Computed values

According to TPSS, Sr4Sn3O10 (space group I4/mmm) (remark: doubtful: it includes the strain energy of another functional's geometry) has an energy of formation of -2.40 eV/atom. At the AM05 level, CaZrO3 (space group #63) (on the lattice of SrZrO3) shows a calculated band gap of 3.45 eV. At the PBEsol level, TlIrCrO6 (space group #149) (remark: doubtful) shows a net moment of 0.01 μB/atom. At the CHGNet 0.3.0+D3(BJ) (machine-learned potential) level, CH7F5N6O2S (space group #2) (at 2 GPa) (remark: doubtful: it relaxed to a cell whose proportions differ from the given one's by over 8%) shows a lowest optical phonon at the zone centre (negative if imaginary) of 54.37 cm⁻¹. According to GW (G0W0 from r²SCAN), In2Ga5P6Sb (space group #160) (+2.25% biaxial strain in the (0001) plane) has a calculated smallest direct gap of 0.832 eV. According to TM, Ni3Cu2 (space group #166) has a density of states within about 0.2 eV of the Fermi level of 0.949 states/eV per atom, a spin polarisation near the Fermi level of -62.03 % and a largest spin moment on one atom of 0.696 μB. According to HSE06, Ba2ZnAsBi (space group #11) (-1% biaxial strain in the (010) plane) has a calculated smallest direct gap of 0.837 eV, an energy relative to the unstrained cell of 1.356 meV/atom and a mean in-plane stress, positive in tension of -0.543 GPa. According to PBEsol, Zn2HgSe3 (space group P1) has a mean electron mass of 0.18 m_e. According to SOGGA, La2CuP2O (space group #12) (-1.5% biaxial strain in the (001) plane, other dimensions held) has a calculated band gap of 0.00 eV. According to HSE12s, Zr2TiAg3 (space group #123) (on the lattice of Zr2TiZn3) has a net moment of 0.54 μB/atom. According to r2SCAN, Hf3ZrO2Te2 (space group #156) (on the lattice of Hf3ZrC2Te2) has an elastic constant C33 of 239.6 GPa, an elastic constant C44 of 36.96 GPa, a Poisson's ratio (Hill average) of 0.360, a longitudinal speed of sound in a polycrystal of 4.023 km/s, a transverse speed of sound in a polycrystal of 1.880 km/s and an elastic Debye temperature of 241.7 K. According to PBEsol+DMFT, 1T-NbTe2 (space group #164) has a largest lasting moment of a d shell in the paramagnet of 0.221 μB, a largest instantaneous moment of a d shell of 1.774 μB and a mass enhancement of the quasiparticles of 1.149.